First-principles data

[PBE] AgSbNCl (space group R3m): direction-averaged hole mass mh (harmonic mean) = 0.622 m_0